Simulation summary

NiRu (P4/mmm), (110) face, 9.0 Å thick film by DFT (PBEsol) → density of states within about 0.2 eV of the Fermi energy 1.540 states/eV per atom
Ca2AsCl (P3m1), neutral vacancy on the Ca sublattice (4-fold site), 36-atom supercell, +1.5% in-plane biaxial strain, (0001)-oriented in the ordered crystal's frame by PBE+D4 → highest spin magnetic moment among all atomic sites 0.515 μ_B
Ni12Al2BiSb (Fmm2), Ga substituting for Al, 1 in 4 by rev-vdW-DF2 (remark: doubtful: it includes the strain energy of another functional's geometry) → substitution energy 0.6 eV
TiTaAl6 (P4/mmm), neutral vacancy on the Al sublattice (next to 8 Al and 4 Ta), relative to the pure elements, supercell of 32 atoms by TPSS (remark: doubtful: it includes the strain energy of another functional's geometry) → defect formation energy 2.5 eV
In2SeS (P-3m1), two-dimensional (2D) nanosheet, 1 ML by PBE+D3(BJ) (remark: doubtful) → valence band maximum below the vacuum level 6.3 eV
TiGeO4 (Pnc2), substitutional Bi on the Ti site, 1 of 4 replaced by HSE06 hybrid DFT → computed largest Eg near the Fermi energy 1.429 eV, computed highest occupied to lowest unoccupied eigenvalue gap 0.000 eV
titanium(IV) oxide (TiO2) (P6_222), (10-11) face, 3.9 Å thick film by DFT (PBEsol) → mean NN distance 1.868 angstrom, height difference between the highest and lowest nuclei in the film 2.005 angstrom, minimum nearest-neighbour distance 1.864 angstrom
CsKPdBr4 (Pmmm), neutral vacancy on the Br sublattice, 28-atom simulation cell by DFT (PBE) → mean radial shift ⟨Δr⟩ of the defect's first neighbours (negative if inward) 0.215 angstrom, maximum host-atom displacement Δr_max 0.312 angstrom